Calculated properties

Mg-Nb-Pd compound Mg2NbPd9 (P4/mmm, No. 123); DFT-r2SCAN; 400–700 nm absorption cross section per volume of a sphere in water in the small-particle limit: 12 μm²/μm³; 700–1350 nm absorption cross section per volume of a sphere in water in the small-particle limit: 3.6 μm²/μm³